Simulation summary

Q: What does SevenNet-0 (machine-learned potential) give for Cs5AuS2Se in P4/mmm?
A: The elastic constant C11 is 33.54 GPa, the elastic constant C12 is 9.80 GPa, the elastic constant C13 is 12.58 GPa, the elastic constant C33 is 34.79 GPa, the elastic constant C44 is -2.83 GPa and the highest zone-centre vibration of the computed cell is 337.4 cm⁻¹.

Q: What does PET-OMat-S (machine-learned potential) give for tetragonal Pd₃In₂ in I4/mmm?
A: The elastic constant C11 is 120.9 GPa, the elastic constant C12 is 121.9 GPa, the elastic constant C13 is 102.0 GPa, the elastic constant C33 is 167.0 GPa and the elastic constant C44 is 42.14 GPa.

Q: What does PET-OMAD-S (machine-learned potential) give for tetragonal TiMoGe in P4/nmm?
A: The elastic constant C11 is 115.3 GPa, the elastic constant C12 is 270.3 GPa, the elastic constant C13 is 105.0 GPa, the elastic constant C33 is 336.3 GPa and the elastic constant C44 is 64.73 GPa.

Q: What does PET-OMat-S (machine-learned potential) give for tetragonal HfPdCuGa₂ in I4̄m2 (remark: doubtful: the cell is unstable against strain in DFT)?
A: The elastic constant C11 is 101.2 GPa, the elastic constant C12 is 160.6 GPa, the elastic constant C13 is 105.7 GPa, the elastic constant C33 is 173.2 GPa and the elastic constant C44 is 42.68 GPa.

Task: estimate the r2SCAN result for hexagonal MnCo₅ in P6̄2m (remark: doubtful).
Answer: elastic constant C11 -204.6 GPa, elastic constant C12 710.2 GPa, elastic constant C13 100.5 GPa, elastic constant C33 325.6 GPa and elastic constant C44 30.90 GPa

Task: estimate the HISS result for cubic CoCu in Pm3̄m (remark: doubtful).
Answer: elastic constant C11 127.1 GPa, elastic constant C12 104.0 GPa and elastic constant C44 -176.7 GPa

Q: What does SevenNet-l3i5 (machine-learned potential) give for tetragonal Nb₃Cr in P4/mmm?
A: The elastic constant C11 is 242.3 GPa, the elastic constant C12 is 152.7 GPa, the elastic constant C13 is 140.2 GPa, the elastic constant C33 is 176.8 GPa and the elastic constant C44 is -3.84 GPa.

Task: estimate the MACE-MPA-0 (machine-learned potential) result for trigonal Pb₆S₃Se₂Te in P3m1.
Answer: elastic constant C11 34.93 GPa, elastic constant C12 39.44 GPa, elastic constant C13 15.11 GPa, elastic constant C33 44.33 GPa and elastic constant C44 8.05 GPa

Task: estimate the PET-OMat-S (machine-learned potential) result for tetragonal Ni₂STe in P4̄m2 (remark: doubtful: the cell is unstable against strain in DFT).
Answer: elastic constant C11 124.2 GPa, elastic constant C12 80.74 GPa, elastic constant C13 83.28 GPa, elastic constant C33 85.77 GPa and elastic constant C44 -11.23 GPa

Q: What does PBEsol give for TiNbSi in P4/nmm (remark: doubtful: the cell is unstable against strain in DFT)?
A: The elastic constant C11 is 175.9 GPa, the elastic constant C12 is 204.3 GPa, the elastic constant C13 is 79.13 GPa, the elastic constant C33 is 355.3 GPa and the elastic constant C44 is 70.76 GPa.

Q: What does MACE-MPA-0 (machine-learned potential) give for cubic YTiInGa in F4̄3m (remark: not the ground state)?
A: The elastic constant C11 is 42.33 GPa, the elastic constant C12 is 64.54 GPa and the elastic constant C44 is 14.66 GPa.

Q: What does PBEsol give for rhombohedral CsBrF₂ in R3̄m?
A: The elastic constant C11 is 18.73 GPa, the elastic constant C12 is 11.31 GPa, the elastic constant C13 is 10.63 GPa, the elastic constant C33 is 14.83 GPa and the elastic constant C44 is -0.89 GPa.

Q: What does SG4 give for Na2TlPS4 in I-42m?
A: The elastic constant C11 is 50.11 GPa, the elastic constant C12 is 17.61 GPa, the elastic constant C13 is 15.51 GPa, the elastic constant C33 is 32.84 GPa and the elastic constant C44 is 4.20 GPa.

Q: What does MACE-MPA-0 (machine-learned potential) give for MnAgF6 in R-3 (remark: doubtful: the cell is unstable against strain in DFT)?
A: The elastic constant C11 is 13.70 GPa, the elastic constant C12 is 26.17 GPa, the elastic constant C13 is 19.74 GPa, the elastic constant C33 is 55.68 GPa and the elastic constant C44 is -3.20 GPa.

Task: estimate the SevenNet-l3i5 (machine-learned potential) result for cubic ZnPdNiIn in F4̄3m.
Answer: elastic constant C11 118.5 GPa, elastic constant C12 132.5 GPa and elastic constant C44 23.56 GPa

Task: estimate the PBEsol result for hexagonal BaGa₂Sn₃ in P6/mmm.
Answer: elastic constant C11 48.54 GPa, elastic constant C12 37.45 GPa, elastic constant C13 43.31 GPa, elastic constant C33 52.81 GPa, elastic constant C44 -2.46 GPa and Drude plasma energy (mean over directions) 6.238 eV

Q: What does LDA give for AuPdSn in F-43m (remark: doubtful: the cell is unstable against strain in DFT)?
A: The elastic constant C11 is 114.3 GPa, the elastic constant C12 is 135.2 GPa and the elastic constant C44 is -19.26 GPa.

Q: What does MACE-MPA-0 (machine-learned potential) give for tetragonal PtAu₂Al in I4̄m2 (remark: doubtful: the cell is unstable against strain in DFT)?
A: The elastic constant C11 is -6.35 GPa, the elastic constant C12 is 341.8 GPa, the elastic constant C13 is 142.4 GPa, the elastic constant C33 is 189.6 GPa and the elastic constant C44 is 25.91 GPa.

Q: What does PET-OMAD-S (machine-learned potential) give for cubic WRu₂Ga in Fm3̄m (remark: doubtful: the cell is unstable against strain in DFT)?
A: The elastic constant C11 is 259.1 GPa, the elastic constant C12 is 266.6 GPa and the elastic constant C44 is 115.5 GPa.

Q: What does PBEsol give for rhombohedral CsAuCl₆ in R3̄?
A: The elastic constant C11 is 13.02 GPa, the elastic constant C12 is 5.47 GPa, the elastic constant C13 is 4.33 GPa, the elastic constant C33 is 26.12 GPa and the elastic constant C44 is 0.99 GPa.

Task: estimate the PET-OMAD-S (machine-learned potential) result for cubic AgSnSb in F4̄3m.
Answer: elastic constant C11 84.35 GPa, elastic constant C12 69.78 GPa and elastic constant C44 -4.89 GPa

Q: What does PBEsol give for tetragonal ZnPb₂HgS₄ in P4̄2m (remark: doubtful: the cell is unstable against strain in DFT)?
A: The elastic constant C11 is 53.13 GPa, the elastic constant C12 is 44.70 GPa, the elastic constant C13 is 47.80 GPa, the elastic constant C33 is 72.13 GPa and the elastic constant C44 is -33.96 GPa.

Q: What does PBEsol give for KClF6 in R-3 (remark: doubtful: two programs disagree under PBEsol)?
A: The elastic constant C11 is 19.26 GPa and the elastic constant C12 is 8.09 GPa.

Q: What does PBEsol give for tetragonal Sc₂VMoGa₂ in P4̄m2 (remark: doubtful: the cell is unstable against strain in DFT)?
A: The elastic constant C11 is 121.8 GPa, the elastic constant C12 is 153.7 GPa, the elastic constant C13 is 74.88 GPa, the elastic constant C33 is 208.4 GPa and the elastic constant C44 is 64.92 GPa.